DFT results

DFT (r2SCAN) run on (1 0 -1)-oriented AgRhF6 surface in No. 2, top layer F, then 2 F, from the bulk band edges finished: IP = 7.97 eV
DFT (r2SCAN) run on (0 1 1)-oriented Ba2ScGaO5 surface in No. 74, top layer half a plane of Sc, then O, from the bulk band edges finished: IP = 3.66 eV
hybrid DFT (HSE06) run on (1 0 0)-oriented tetragonal spinel lithium zinc niobate surface in No. 95, top layer half a plane of Li, then 2 O, from the bulk band edges finished: IP = 7.29 eV
DFT (r2SCAN) run on (1 0 0)-oriented Rb3NaTiO4 surface in No. 14, top layer Rb, then O, from the bulk band edges finished: IP = 3.40 eV
r²SCAN+rVV10 run on As2O3 in P21, (10-5) surface, ending in O over AsO2, from the bulk band edges finished: IP = 6.57 eV
hybrid DFT (HSE06) run on AgTiO(AsO4) in No. 15, (1 0 0) slab, top layer O, then O and AgTiOAs, from the bulk band edges finished: IP = 7.44 eV
DFT (r2SCAN) run on (10-11)-oriented Ba3ZnO4 surface in No. 167, top layer half a plane of BaZnO, then Ba, from the bulk band edges finished: IP = 3.40 eV
hybrid DFT (HSE06) run on (1 0 0)-oriented ordered In0.25Al0.75P surface in No. 215, top layer Al (out of InAl), then 2 P, from the bulk band edges finished: IP = 6.53 eV
DFT (r2SCAN) run on (01-12)-oriented AuRhS2 surface in No. 166, top layer S, then AuRh, from the bulk band edges finished: IP = 5.84 eV
hybrid DFT (HSE06) run on (2 0 -1)-oriented potassium molybdate surface in No. 12, top layer K, then O, from the bulk band edges finished: IP = 5.84 eV
hybrid DFT (HSE06) run on Sr3CaCu4O8 in Pmmm, (001) surface, ending in CuO over SrO, CuO, SrO, CuO and CaO, from the bulk band edges finished: IP = 6.35 eV
DFT (r2SCAN) run on K2HgO2 in I4/mmm, (001) surface, ending in K over O, from the bulk band edges finished: IP = 3.17 eV
DFT (r2SCAN) run on (1 0 0)-oriented ZnGaAlO4 surface in No. 74, top layer half a plane of O, then half a plane of Al, half a plane of O and ZnGaO2, from the bulk band edges finished: IP = 7.73 eV
DFT (r2SCAN) run on (1 0 3)-oriented La2PtO2 surface in No. 139, top layer O, then La, from the bulk band edges finished: IP = 3.76 eV
hybrid DFT (HSE06) run on (0 0 1)-oriented C12H24MgO2 surface in No. 2, top layer H, then H2C, from the bulk band edges finished: IP = 4.46 eV
hybrid DFT (HSE06) run on (1 1 0)-oriented ordered Mg0.75Hg0.25Se surface in No. 215, top layer MgHgSe2, then Mg2Se2, from the bulk band edges finished: IP = 6.77 eV
hybrid DFT (HSE06) run on (1 0 0)-oriented MgAlON surface in No. 29, top layer MgAlN, then O, from the bulk band edges finished: IP = 5.97 eV
hybrid DFT (HSE06) run on (1 1 0)-oriented zinc orthoborate surface in No. 2, top layer ZnO, then ZnO2, from the bulk band edges finished: IP = 7.98 eV
DFT (r2SCAN) run on witherite (BaCO3) in Pnma, (101) surface, ending in 2 O over BaC, from the bulk band edges finished: IP = 5.34 eV
DFT (r2SCAN) run on NaCuF3 in P21/c, (010) surface, ending in F over F and Na, from the bulk band edges finished: IP = 6.18 eV
DFT (r2SCAN) run on (1 0 2)-oriented Cu2InBSe4 surface in No. 82, top layer Se, then Cu2InBSe2, from the bulk band edges finished: IP = 5.19 eV
hybrid DFT (HSE06) run on (1 0 0)-oriented CsCrP2O7 surface in No. 14, top layer O, then O, from the bulk band edges finished: IP = 7.98 eV
hybrid DFT (HSE06) run on (1 1 0)-oriented Bi6Cr2O15 surface in No. 37, top layer O, then Cr, O, O, O, Bi, O and Bi, from the bulk band edges finished: IP = 8.62 eV
DFT (r2SCAN) run on (0 0 1)-oriented Ba2InO3F surface in No. 129, top layer F, then Ba, from the bulk band edges finished: IP = 3.56 eV